DFT results

Crystal & Case & Theory & Remark & Result \\
\hline
slab model of the tetragonal HfO$_2$ (001) surface (P42/nmc, free-standing, 5 cation layers) & bare slab, Miller indices for a 3.6 × 3.6 × 5.2 Å cell & HSE06 on r2SCAN+rVV10 geometries & not checked against measurements; it may have no barrier to the lower form; only metastable & surface formation energy (mean of both faces) 1.33 J m⁻²; E$_{rel}$ (reference: bulk monoclinic P21/c) 576.1 meV per cation; absolute vacuum-level difference between the two surfaces 0.01 eV \\
slab model of the tetragonal ZrO$_2$ (112) surface (P42/nmc, free-standing, 6 cation layers) & orientation given in the axes of a 3.6 × 3.6 × 5.2 Å cell, both faces clean, constrained to its original symmetry & one-shot HSE06 on r2SCAN+rVV10 orbitals and geometries & not checked against measurements; keeps its phase only while its symmetry is held & surface formation energy (mean of both faces) 1.59 J m⁻²; E$_{rel}$ (reference: bulk monoclinic P21/c) 707.6 meV per cation \\
slab model of the tetragonal Hf$_{0.5}$Zr$_{0.5}$O$_2$ (110) surface (P42/nmc, free-standing, 6 cation layers) & hkl relative to a 3.6 Å × 3.6 Å × 5.2 Å cell, alternating Hf and Zr cation planes, each surface covered with 1 HCl per 26 Å² cell & one-shot HSE06 on r2SCAN+rVV10 orbitals and geometries & not checked against measurements; it may have no barrier to the lower form; only metastable & surface formation energy (mean of both faces, relative to the crystal and free HCl at 0 K) 0.83 J m⁻²; E$_{form}$ from bulk monoclinic P21/c and free molecular HCl at 0 K 351.6 meV per cation; average adsorption energy E$_{ads}$ per HCl molecule, referenced to the clean slab (negative if favourable) -1.613 eV \\